Relaxed structures from a DFT study of interstitial H near the interface of SiO2 on Si(001)

They can include metastable forms and reference structures, such as a clean host or a free molecule. Learned potentials proposed many of the starting structures, and made any amorphous part.

A periodic cell (H7O86Si166, charge +1), relaxed in r2SCAN:
259
Lattice="12.1738 0 0 0 12.1738 0 -0.3008 0.1299 29.8115" pbc="T T T"
O 0.974 8.326 0
O 5.978 6.07 0.102
Si 9.367 11.247 0.112
O 3.814 1.389 0.211
Si 2.468 8.95 0.404
Si 2.264 0.924 0.536
O 10.424 10.084 0.476
Si 4.489 5.553 0.635
Si 11.736 7.675 0.629
Si 7.121 10.566 0.627
Si 5.292 1.923 0.696
Si 11.914 3.909 0.726
Si 7.467 6.618 0.668
Si 9.566 3.283 0.888
O 9.889 0.3 1.016
Si 2.329 10.983 1.678
Si 3.525 7.341 1.822
Si 6.12 0.081 1.92
Si 1.121 2.436 1.945
Si 7.21 8.589 1.93
Si 10.915 9.43 1.92
Si 8.421 4.966 2.031
Si 12.11 5.867 1.98
Si 4.827 3.738 2.069
Si 9.669 1.395 2.215
Si 4.18 11.562 3.142
Si 5.332 8.011 3.238
Si 0.522 10.418 3.159
Si 2.924 3.142 3.312
Si 1.772 6.641 3.256
Si 9.046 9.094 3.327
Si 7.81 0.691 3.429
Si 11.588 1.785 3.446
Si 6.65 4.286 3.406
Si 10.255 5.557 3.382
Si 1.131 8.551 4.538
Si 3.552 1.222 4.558
Si 6 6.181 4.638
Si 4.758 9.806 4.625
Si 10.884 3.682 4.689
Si 2.371 4.919 4.72
Si 8.448 10.964 4.664
Si -0.041 12.111 4.716
Si 7.212 2.484 4.784
Si 9.659 7.346 4.756
Si 1.786 0.61 6.013
Si 5.338 1.837 6.015
Si 0.527 4.308 6.043
Si 4.209 5.532 6.035
Si 11.529 7.975 6.016
Si 2.935 9.158 5.968
Si 6.601 10.372 6.006
Si 10.269 11.558 6.039
Si 9.072 3.075 6.073
Si 7.808 6.739 6.054
Si 9.68 1.23 7.388
Si 1.149 2.457 7.363
Si 4.784 3.679 7.376
Si 8.437 4.906 7.406
Si -0.067 6.139 7.386
Si 3.573 7.358 7.374
Si 7.213 8.565 7.404
Si 10.884 9.76 7.415
Si 2.361 10.967 7.377
Si 5.992 12.198 7.373
Si 7.835 0.637 8.721
Si 11.501 1.858 8.739
Si 2.963 3.081 8.733
Si 10.276 5.526 8.744
Si 1.758 6.732 8.742
Si 4.176 11.577 8.74
Si 6.609 4.274 8.751
Si 5.396 7.946 8.76
Si 9.049 9.149 8.77
Si 0.534 10.399 8.757
Si -0.07 0.059 10.12
Si 3.566 1.249 10.086
Si 7.252 2.457 10.098
Si 10.902 3.694 10.099
Si 2.378 4.903 10.102
Si 5.998 6.1 10.12
Si 9.642 7.307 10.132
Si 1.124 8.552 10.09
Si 4.793 9.773 10.111
Si 8.44 11.002 10.1
Si 5.415 1.831 11.421
Si 2.95 9.153 11.432
Si 1.753 0.669 11.486
Si 9.072 3.102 11.463
Si 0.573 4.279 11.462
Si 4.18 5.502 11.502
Si 7.819 6.684 11.505
Si 11.479 7.932 11.459
Si 6.614 10.402 11.462
Si 10.262 11.629 11.459
Si 9.683 1.301 12.828
Si 4.855 3.638 12.8
Si -0.037 6.095 12.803
Si 3.553 7.362 12.834
Si 7.194 8.554 12.786
Si 10.83 9.77 12.774
Si 2.339 10.97 12.773
Si 6.003 12.227 12.834
Si 1.194 2.501 12.896
Si 8.452 4.865 12.913
Si 8.986 9.206 14.128
Si 0.5 10.337 14.088
Si 4.143 11.561 14.141
Si 7.834 0.752 14.175
Si 11.508 1.89 14.225
Si 3.116 2.995 14.233
Si 10.35 5.53 14.192
Si 1.727 6.752 14.222
Si 5.376 7.996 14.166
Si 6.588 4.222 14.275
Si 2.749 4.999 15.441
Si 9.703 7.406 15.449
Si -0.106 12.144 15.443
Si 5.981 6.169 15.473
Si 8.366 11.07 15.455
Si 3.587 1.11 15.645
Si 10.798 3.68 15.625
Si 1.05 8.569 15.567
Si 4.779 9.789 15.565
Si 7.111 2.385 15.761
H 1.577 4.123 16.104
Si 7.93 6.595 16.677
Si 10.272 11.432 16.749
Si 1.769 0.101 16.825
Si 2.837 9.355 16.83
Si 6.44 10.935 16.801
Si 8.805 3.546 16.934
Si 11.246 8.461 16.885
Si 5.52 1.047 17.026
Si 0.378 4.205 17.111
Si 4.353 5.586 17.07
O 8.254 5.071 17.184
O 10.73 9.949 17.28
O 2.341 10.827 17.333
O 0.472 5.736 17.606
H 4.81 4.318 17.709
H 10.036 0.145 17.919
O 7.825 7.637 17.923
O 1.249 0.736 18.234
O 3.052 8.41 18.169
O 6.891 10.177 18.2
O 0.924 3.293 18.309
O 11.374 7.815 18.381
O 9.206 3.093 18.456
Si 4.142 7.321 18.694
Si 7.025 8.694 18.843
O 10.454 5.394 18.941
Si 11.759 6.336 18.851
O 5.526 8.107 18.986
Si 1.56 2.032 19.126
Si 4.591 1.35 19.229
O 3.168 2.192 19.252
Si 9.69 4.132 19.618
O 4.312 12.022 19.811
O 5.603 2.15 20.208
O 0.454 6.333 20.183
O 3.716 6.711 20.152
O 7.835 8.811 20.227
O 8.445 4.695 20.448
O 0.79 1.908 20.534
O 10.779 3.381 20.504
H 2.128 11.004 20.602
O 6.077 5.725 20.794
O 7.992 1.467 21.063
H 2.425 7.975 21.145
O 8.701 11.142 21.144
Si 3.458 11.384 21.068
O 10.576 0.851 21.166
Si 11.526 2.165 21.238
Si 4.712 6.348 21.41
Si 6.552 2.037 21.518
Si 7.287 4.945 21.531
Si 8.119 9.694 21.559
Si 9.088 0.437 21.668
Si 0.548 6.939 21.685
O 4.209 10.089 21.679
O 1.72 8.041 21.796
O 11.318 7.639 22.049
O 6.757 3.528 22.11
O 3.354 0.352 22.21
O 5.064 7.697 22.21
O 4.008 5.231 22.331
O 6.718 9.816 22.339
O 9.2 9.025 22.53
O 5.867 1.084 22.642
O 0.777 5.662 22.647
Si 5.23 9.256 22.606
O 11.759 2.643 22.759
O 7.777 5.862 22.771
Si 4.34 1.136 23.22
O 3.899 2.683 23.171
O 9.955 4.567 23.208
Si 10.401 8.23 23.232
O 8.996 0.554 23.279
Si 3.872 4.226 23.598
Si 10.98 3.514 23.884
Si 8.951 5.655 23.872
O 9.753 7.031 24.115
Si 1.069 5.302 24.19
O 11.302 9.145 24.222
O 4.966 9.427 24.2
O 2.447 4.491 24.296
O 11.278 0.243 24.462
Si 9.828 0.938 24.606
O 4.246 0.448 24.686
O 5.04 4.506 24.688
O 10.074 2.527 24.779
O -0.107 4.332 24.754
O 1.138 6.67 25.029
O 1.689 12.002 24.955
O 4.804 7.046 25.132
O 8.374 5.113 25.268
Si 5.429 8.501 25.456
O 7.057 8.49 25.595
Si 0.212 12.164 25.602
Si 11.178 9.381 25.833
Si 3.078 12.276 25.759
O 9.043 0.438 25.9
Si 4.941 5.617 25.867
O 9.582 9.43 26.077
O -0.248 10.755 26.296
Si 1.113 7.377 26.482
O 2.258 8.521 26.503
O 0.306 1.324 26.56
O 11.858 8.137 26.638
Si 8.07 9.259 26.61
O 2.904 1.396 26.727
Si 7.742 5.066 26.748
O 3.303 11.003 26.723
O 3.665 5.253 26.767
O 6.274 5.739 26.761
O 7.445 10.74 26.82
O 4.816 8.971 26.882
O 7.453 3.541 27.178
Si 8.263 12.086 27.19
Si 3.32 9.479 27.254
Si 1.551 1.929 27.454
O 1.743 3.55 27.615
O 1.374 6.207 27.592
O 7.255 1.024 27.767
Si 2.468 5.007 27.814
O 8.731 5.86 27.762
O 8.177 8.46 28.009
Si 7.279 2.51 28.402
O 9.32 11.724 28.359
Si 8.742 7.144 28.786
O 3.021 9.386 28.845
O 1.268 1.209 28.881
H -0.158 4.28 29.13
O 5.888 2.618 29.241
H 6.033 10.478 29.196
O 8.558 2.79 29.345
O 3.155 5.156 29.277
O 10.272 7.415 29.32

A periodic cell (H7O86Si166, net moment 1 μB), relaxed in r2SCAN:
259
Lattice="12.1738 0 0 0 12.1738 0 -0.3008 0.1299 29.8115" pbc="T T T"
O 0.974 8.331 -0.002
O 5.978 6.076 0.1
Si 9.365 11.255 0.112
O 3.817 1.394 0.212
Si 2.471 8.952 0.401
Si 2.266 0.929 0.539
O 10.421 10.091 0.475
Si 4.491 5.558 0.639
Si 11.735 7.683 0.629
Si 7.119 10.572 0.627
Si 5.296 1.927 0.696
Si 11.912 3.914 0.728
Si 7.467 6.623 0.668
Si 9.564 3.288 0.89
O 9.885 0.306 1.017
Si 2.328 10.986 1.676
Si 3.523 7.344 1.824
Si 6.119 0.085 1.924
Si 1.118 2.44 1.947
Si 7.207 8.594 1.929
Si 10.912 9.436 1.921
Si 8.417 4.97 2.032
Si 12.104 5.873 1.98
Si 4.827 3.741 2.069
Si 9.665 1.401 2.219
Si 4.177 11.566 3.144
Si 5.329 8.015 3.239
Si 0.518 10.424 3.159
Si 2.922 3.147 3.313
Si 1.766 6.646 3.257
Si 9.043 9.099 3.328
Si 7.808 0.696 3.435
Si 11.584 1.791 3.449
Si 6.646 4.29 3.41
Si 10.249 5.561 3.384
Si 1.124 8.555 4.539
Si 3.546 1.225 4.559
Si 5.991 6.184 4.641
Si 4.752 9.809 4.627
Si 10.876 3.687 4.694
Si 2.363 4.924 4.72
Si 8.442 10.966 4.668
Si -0.048 12.115 4.719
Si 7.206 2.489 4.79
Si 9.65 7.349 4.759
Si 1.779 0.615 6.015
Si 5.33 1.839 6.019
Si 0.52 4.314 6.047
Si 4.197 5.537 6.038
Si 11.521 7.978 6.016
Si 2.928 9.163 5.969
Si 6.594 10.373 6.01
Si 10.261 11.563 6.044
Si 9.065 3.082 6.082
Si 7.797 6.742 6.06
Si 9.666 1.234 7.396
Si 1.139 2.46 7.366
Si 4.769 3.682 7.376
Si 8.427 4.914 7.417
Si -0.076 6.145 7.392
Si 3.56 7.362 7.378
Si 7.196 8.563 7.412
Si 10.875 9.761 7.416
Si 2.353 10.971 7.378
Si 5.982 12.198 7.377
Si 7.818 0.641 8.731
Si 11.49 1.863 8.741
Si 2.951 3.083 8.738
Si 4.167 11.576 8.746
Si 6.589 4.28 8.75
Si 10.27 5.537 8.755
Si 1.747 6.738 8.752
Si 5.375 7.947 8.773
Si 9.037 9.146 8.768
Si 0.526 10.4 8.756
Si -0.083 0.058 10.115
Si 3.555 1.247 10.089
Si 7.216 2.465 10.102
Si 10.889 3.699 10.101
Si 2.365 4.906 10.108
Si 5.976 6.097 10.129
Si 9.64 7.322 10.148
Si 1.115 8.562 10.102
Si 4.767 9.774 10.128
Si 8.426 10.995 10.095
Si 5.383 1.845 11.445
Si 9.042 3.113 11.447
Si 10.248 11.625 11.447
Si 1.739 0.663 11.479
Si 0.558 4.286 11.466
Si 4.16 5.495 11.521
Si 7.807 6.681 11.5
Si 11.48 7.957 11.485
Si 2.928 9.151 11.466
Si 6.602 10.398 11.461
Si 9.647 1.297 12.785
Si -0.043 6.11 12.809
Si 7.184 8.547 12.78
Si 10.833 9.808 12.813
Si 2.306 10.981 12.802
Si 5.989 12.224 12.829
Si 1.176 2.485 12.878
Si 4.795 3.633 12.852
Si 8.434 4.867 12.908
Si 3.524 7.347 12.858
Si 11.453 1.921 14.146
Si 8.975 9.2 14.124
Si 4.141 11.545 14.139
Si 7.82 0.747 14.161
Si 10.34 5.519 14.176
Si 5.377 7.968 14.161
Si 0.491 10.378 14.167
Si 3.035 3.002 14.289
Si 6.573 4.22 14.276
Si 1.73 6.688 14.251
Si 9.707 7.397 15.427
Si 8.333 11.056 15.437
Si 5.974 6.155 15.491
Si 4.772 9.762 15.548
Si 3.596 1.092 15.634
Si 10.912 3.712 15.602
Si 2.497 4.878 15.607
Si 1.042 8.542 15.559
Si 11.997 0.204 15.666
Si 7.148 2.39 15.749
H 11.923 1.404 16.682
Si 7.941 6.584 16.654
Si 2.843 9.291 16.815
Si 6.416 10.921 16.789
Si 10.194 11.402 16.792
Si 8.895 3.55 16.882
Si 0.677 4.27 16.919
Si 11.246 8.431 16.882
Si 1.847 12.235 16.892
Si 5.536 1.055 17.015
Si 4.313 5.536 17.019
O 8.294 5.059 17.136
O 10.707 9.917 17.246
O 2.371 10.76 17.342
O 0.406 5.713 17.626
H 4.819 4.301 17.691
O 7.85 7.62 17.913
H 9.872 12.179 18.018
O 1.048 3.256 18.149
O 3.072 8.356 18.154
O 6.871 10.149 18.181
O 1.463 0.67 18.352
O 9.244 3.094 18.419
O 11.369 7.811 18.388
Si 4.157 7.253 18.664
Si 11.718 6.313 18.85
Si 7.026 8.665 18.82
O 10.363 5.463 19.002
O 5.54 8.048 18.973
Si 1.643 2.086 19.089
Si 4.63 1.389 19.227
O 3.247 2.279 19.299
Si 9.671 4.133 19.599
O 4.334 12.062 19.815
O 3.721 6.686 20.146
O 5.676 2.152 20.202
O 0.425 6.301 20.185
O 7.836 8.812 20.208
O 8.398 4.612 20.442
O 0.817 2.003 20.479
O 10.77 3.404 20.496
H 2.154 11.006 20.593
O 6.073 5.704 20.81
O 10.622 0.863 21.15
O 8.038 1.483 21.094
H 2.422 7.935 21.083
O 8.729 11.147 21.114
Si 3.48 11.402 21.055
Si 11.556 2.199 21.196
Si 4.712 6.347 21.406
Si 6.586 2.032 21.533
Si 7.279 4.918 21.541
Si 8.139 9.698 21.529
Si 9.136 0.434 21.652
Si 0.557 6.917 21.669
O 4.245 10.111 21.663
O 1.741 8.011 21.759
O 11.344 7.632 22.067
O 3.362 0.349 22.222
O 6.751 3.515 22.162
O 5.074 7.704 22.194
O 6.748 9.816 22.333
O 4.011 5.245 22.352
O 9.226 9.034 22.5
O 5.884 1.065 22.639
O 0.8 5.651 22.647
Si 5.254 9.262 22.584
O 11.784 2.657 22.73
O 7.791 5.853 22.762
Si 4.359 1.131 23.218
O 3.924 2.681 23.179
O 9.979 4.582 23.206
Si 10.412 8.236 23.223
O 9.042 0.509 23.268
Si 3.887 4.224 23.603
Si 11.002 3.514 23.859
Si 8.964 5.66 23.863
O 9.747 7.048 24.113
Si 1.086 5.292 24.188
O 11.302 9.155 24.222
O 4.986 9.432 24.183
O 2.463 4.479 24.311
O 11.313 0.243 24.459
Si 9.857 0.929 24.59
O 4.269 0.451 24.693
O 10.089 2.521 24.744
O 5.053 4.505 24.699
O -0.09 4.321 24.751
O 1.152 6.661 25.029
O 1.714 11.998 24.963
O 4.817 7.051 25.121
O 8.388 5.118 25.264
Si 5.442 8.508 25.44
O 7.069 8.498 25.59
Si 0.236 12.163 25.604
Si 11.189 9.384 25.832
Si 3.102 12.279 25.764
O 9.075 0.441 25.893
Si 4.953 5.626 25.864
O 9.595 9.434 26.091
O -0.232 10.756 26.299
Si 1.125 7.378 26.475
O 2.268 8.524 26.496
O 0.326 1.325 26.559
O 11.871 8.139 26.632
Si 8.078 9.267 26.608
O 2.923 1.399 26.733
Si 7.753 5.079 26.742
O 3.321 11.008 26.734
O 3.68 5.272 26.773
O 6.287 5.756 26.757
O 7.458 10.752 26.81
O 4.827 8.973 26.869
O 7.458 3.556 27.18
Si 8.28 12.096 27.178
Si 3.333 9.478 27.251
Si 1.567 1.934 27.453
O 1.758 3.555 27.609
O 1.384 6.214 27.593
O 7.269 1.037 27.746
Si 2.479 5.014 27.813
O 8.741 5.873 27.758
O 8.173 8.47 28.01
Si 7.285 2.516 28.396
O 9.324 11.735 28.359
Si 8.743 7.154 28.785
O 3.029 9.377 28.841
O 1.274 1.219 28.881
H -0.16 4.283 29.131
O 5.893 2.612 29.236
H 6.032 10.489 29.194
O 8.561 2.793 29.343
O 3.159 5.158 29.279
O 10.272 7.428 29.317

A periodic cell (H7O86Si166, net moment 1 μB), relaxed in r2SCAN:
259
Lattice="12.1738 0 0 0 12.1738 0 -0.3008 0.1299 29.8115" pbc="T T T"
O 0.963 8.332 -0.002
O 5.971 6.082 0.094
Si 9.35 11.248 0.128
O 3.806 1.397 0.21
Si 2.458 8.951 0.403
Si 2.259 0.925 0.544
O 10.402 10.076 0.479
Si 4.484 5.56 0.629
Si 11.726 7.679 0.628
Si 7.104 10.574 0.629
Si 5.288 1.931 0.685
Si 11.899 3.914 0.722
Si 7.459 6.625 0.665
Si 9.553 3.283 0.888
O 9.881 0.292 1.038
Si 2.316 10.986 1.679
Si 3.51 7.343 1.819
Si 6.104 0.091 1.919
Si 1.107 2.443 1.942
Si 7.194 8.596 1.927
Si 10.9 9.431 1.925
Si 8.405 4.97 2.027
Si 12.093 5.871 1.978
Si 4.817 3.745 2.059
Si 9.654 1.403 2.223
Si 4.163 11.574 3.141
Si 5.314 8.02 3.234
Si 0.5 10.433 3.156
Si 2.908 3.157 3.303
Si 1.752 6.653 3.253
Si 9.027 9.106 3.329
Si 7.79 0.706 3.432
Si 11.572 1.803 3.449
Si 6.632 4.297 3.404
Si 10.235 5.569 3.38
Si 1.105 8.565 4.531
Si 3.528 1.237 4.552
Si 5.975 6.191 4.634
Si 4.736 9.817 4.62
Si 10.86 3.697 4.692
Si 2.348 4.931 4.715
Si 8.425 10.978 4.665
Si 12.11 12.126 4.716
Si 7.186 2.497 4.786
Si 9.633 7.356 4.756
Si 1.761 0.632 6.01
Si 5.309 1.852 6.014
Si 0.502 4.328 6.043
Si 4.18 5.549 6.031
Si 11.503 7.992 6.011
Si 2.905 9.179 5.958
Si 6.574 10.387 6.004
Si 10.243 11.579 6.04
Si 9.045 3.094 6.076
Si 7.778 6.751 6.052
Si 5.958 0.038 7.372
Si 9.647 1.251 7.394
Si 1.12 2.476 7.363
Si 4.749 3.696 7.372
Si 8.404 4.924 7.411
Si 12.077 6.159 7.386
Si 3.533 7.378 7.36
Si 7.177 8.576 7.398
Si 10.858 9.779 7.409
Si 2.336 10.989 7.37
Si 7.793 0.661 8.722
Si 11.471 1.884 8.739
Si 2.931 3.103 8.736
Si 6.567 4.298 8.748
Si 10.245 5.551 8.745
Si 1.726 6.753 8.742
Si 5.345 7.974 8.746
Si 0.509 10.424 8.748
Si 4.143 11.597 8.745
Si 9.016 9.163 8.754
Si -0.1 0.081 10.113
Si 3.533 1.272 10.09
Si 7.197 2.483 10.101
Si 10.871 3.722 10.101
Si 2.341 4.925 10.107
Si 5.93 6.13 10.099
Si 9.607 7.336 10.131
Si 1.098 8.581 10.083
Si 4.747 9.79 10.117
Si 8.399 11.011 10.077
Si 5.36 1.876 11.447
Si 9.026 3.132 11.444
Si 11.458 7.964 11.45
Si 10.22 11.637 11.426
Si 1.718 0.696 11.485
Si 0.539 4.308 11.475
Si 4.133 5.529 11.515
Si 7.745 6.728 11.462
Si 2.91 9.163 11.453
Si 6.577 10.429 11.45
Si 5.972 0.08 12.826
Si 9.635 1.307 12.776
Si 4.771 3.675 12.846
Si -0.051 6.146 12.805
Si 7.141 8.584 12.777
Si 10.808 9.801 12.766
Si 2.3 10.997 12.776
Si 1.159 2.519 12.904
Si 8.365 4.912 12.852
Si 3.487 7.367 12.868
Si 10.259 5.598 14.076
Si 8.955 9.227 14.099
Si 0.465 10.381 14.107
Si 4.118 11.585 14.131
Si 7.807 0.783 14.157
Si 11.436 1.901 14.164
Si 5.329 8.019 14.17
Si 3.029 3.057 14.306
Si 6.547 4.26 14.272
Si 1.699 6.727 14.296
Si 10.597 3.717 15.367
Si 9.688 7.435 15.411
Si 8.356 11.092 15.416
Si 5.974 6.211 15.479
Si -0.14 12.204 15.458
Si 3.577 1.135 15.625
Si 1.042 8.609 15.58
Si 4.733 9.822 15.569
Si 2.523 4.938 15.652
Si 7.103 2.416 15.754
Si 7.928 6.628 16.65
Si 10.245 11.433 16.745
Si 1.753 0.215 16.821
H 0.075 3.163 16.816
Si 6.438 10.943 16.755
Si 8.813 3.597 16.873
Si 11.234 8.46 16.864
Si 2.792 9.454 16.878
Si 5.526 1.035 16.994
Si 4.332 5.651 17.031
O 8.258 5.111 17.172
Si 1.04 4.209 17.275
O 10.699 9.945 17.268
O 2.277 10.93 17.389
O 0.267 5.58 17.647
H 4.805 4.433 17.758
H 9.98 0.121 17.927
O 7.827 7.664 17.903
O 1.281 1.043 18.144
O 3.051 8.505 18.209
O 6.91 10.203 18.158
O 11.352 7.785 18.342
O 9.276 3.125 18.371
O 1.666 3.611 18.661
Si 4.138 7.376 18.676
Si 7.03 8.726 18.812
Si 11.674 6.303 18.868
O 5.53 8.153 18.984
O 10.306 5.511 19.146
Si 1.791 2.105 19.249
Si 4.803 1.177 19.276
O 3.355 1.877 19.528
Si 9.684 4.099 19.612
O 4.653 11.835 19.886
O 3.737 6.753 20.148
O 5.833 2.035 20.181
O 0.45 6.358 20.157
O 7.846 8.845 20.197
O 10.829 3.319 20.413
O 8.395 4.483 20.478
H 2.289 11.058 20.461
O 0.871 1.902 20.562
O 6.085 5.685 20.76
Si 3.606 11.31 21.042
O 8.69 11.173 21.123
O 10.669 0.807 21.21
O 8.147 1.555 21.205
Si 11.588 2.152 21.212
H 2.426 8.003 21.158
Si 4.728 6.322 21.38
Si 7.267 4.893 21.53
Si 8.12 9.715 21.531
Si 6.65 2.021 21.574
Si 9.174 0.417 21.709
Si 0.546 6.94 21.658
O 4.173 9.948 21.7
O 1.716 8.039 21.806
O 11.316 7.637 22.037
O 3.481 0.259 22.205
O 6.688 3.523 22.176
O 5.131 7.618 22.249
O 4.011 5.188 22.281
O 6.718 9.805 22.32
O 9.211 9.057 22.503
O 0.774 5.662 22.625
Si 5.256 9.187 22.613
O 5.95 1.058 22.684
O 11.784 2.676 22.726
O 7.786 5.846 22.734
O 3.926 2.633 23.148
Si 4.41 1.096 23.22
O 9.968 4.579 23.196
Si 10.397 8.24 23.205
O 9.065 0.429 23.323
Si 3.885 4.186 23.548
Si 8.951 5.66 23.845
Si 10.996 3.52 23.855
O 9.73 7.049 24.09
O 2.453 4.447 24.241
Si 1.089 5.286 24.157
O 11.3 9.146 24.205
O 5.003 9.395 24.207
O 11.347 0.248 24.46
Si 9.886 0.915 24.615
O 4.294 0.442 24.705
O 10.09 2.514 24.733
O -0.096 4.335 24.741
O 5.039 4.489 24.652
O 1.196 6.646 25.01
O 1.741 11.981 24.968
O 4.805 7.028 25.138
O 8.375 5.121 25.247
Si 5.449 8.473 25.468
O 7.077 8.464 25.612
Si 0.261 12.144 25.604
Si 4.937 5.585 25.842
Si 11.198 9.365 25.816
Si 3.126 12.267 25.773
O 9.126 0.447 25.936
O 9.607 9.411 26.09
O -0.218 10.734 26.285
Si 1.143 7.361 26.456
O 2.279 8.514 26.497
O 0.341 1.303 26.562
O 11.884 8.113 26.603
Si 8.089 9.257 26.61
O 2.936 1.383 26.747
Si 7.747 5.067 26.729
O 3.663 5.21 26.74
O 6.264 5.706 26.745
O 3.347 10.992 26.738
O 7.475 10.748 26.786
O 4.836 8.946 26.895
O 7.482 3.539 27.169
Si 8.288 12.089 27.186
Si 3.341 9.464 27.259
Si 1.574 1.913 27.461
O 1.749 3.534 27.621
O 1.389 6.196 27.576
O 7.263 1.025 27.74
O 8.72 5.881 27.743
Si 2.475 4.992 27.801
O 8.178 8.483 28.025
Si 7.282 2.506 28.388
O 9.313 11.725 28.379
Si 8.736 7.154 28.783
O 3.021 9.375 28.845
O 1.269 1.196 28.884
H -0.177 4.29 29.125
O 5.884 2.61 29.22
H 6.027 10.494 29.189
O 8.55 2.778 29.346
O 3.165 5.158 29.26
O 10.267 7.417 29.314
